{"formula": "wurtzite-stannite Cu2ZnGeS4", "sg": "Pmn21", "case": "neutral S vacancy, S-rich", "xc": "hybrid DFT (HSE06)", "E_f [eV]": 2.2}
{"formula": "orthorhombic Y₃Ir", "sg": "Pnma", "xc": "DFT (r2SCAN)", "ρ [g cm⁻³]": 7.01, "E_compound − E_competing phases [meV atom⁻¹]": 2, "E_coh [eV/atom]": 5.47, "density of states at the Fermi level [per eV per atom]": 0.98}
{"formula": "LiCaAs", "sg": "Pnma", "xc": "HSE06+D3", "atomic volume [Å³ per atom]": 19}
{"formula": "tetragonal Ti₃Ge₂", "sg": "P4/mbm", "xc": "DFT (r2SCAN)", "modulus of rigidity (G) [GPa]": 91, "Young's modulus E [GPa]": 224}
{"formula": "orthorhombic ScZr₂N₃", "sg": "Immm", "xc": "DFT-PBEsol", "atomic volume [Å³ per atom]": 12}
{"formula": "cubic ZrCoBi", "sg": "F4̄3m", "case": "(210) facet, ISPIN = 1", "xc": "DFT (r2SCAN)", "surface formation energy [J/m²]": 1.8}
{"formula": "triclinic Ca₈La₈Mn₇Fe₈NbO₄₈", "sg": "P1", "xc": "r2SCAN+U", "net magnetization [Bohr magnetons per atom]": 0.7}
{"formula": "monoclinic Gd₄O₄(BO₃)Cl", "sg": "P2₁/c", "xc": "hybrid DFT (HSE06)", "calculated band gap [eV]": 6.1}
{"formula": "NaCl-type YTe", "xc": "DFT (r2SCAN)", "E_form [eV/atom]": -1.5}
{"formula": "tetragonal Fe₆AlGe", "sg": "P4/mmm", "xc": "DFT (r2SCAN)", "ρ [g cm⁻³]": 7.91, "E_coh [eV/atom]": 4.45}
{"formula": "hexagonal RbScO₂", "sg": "P6₃/mmc", "xc": "hybrid DFT (HSE06)", "calculated min. direct gap [eV]": 5.56, "calculated band gap with SOC [eV]": 5.08}
{"formula": "hR24-WB₃", "sg": "R3̄m", "case": "dilute Si dopant", "xc": "DFT (r2SCAN)", "ΔH_sol(Si on B site) [eV]": 2.76, "solution energy of Si on the B site at saturation [eV]": 2.80, "misfit volume of substitutional silicon on the boron sublattice [Å³]": 8.8, "solute–vacancy binding energy of Si substituting for B [eV]": 2.24}